According to PBEsol, a (100)-oriented Pd4Au3In2 surface (C2/m, No. 12) (slab thickness = 8.3 Å) has a surface energy per unit area of 1.43 J/m2.

At the r2SCAN+SOC level, the (11-20) surface of Ti6Ta2Mo (P-3) (11.8 Å film) (remark: doubtful: it includes the strain energy of another functional's geometry) shows a surface energy per unit area of 2.25 J/m2.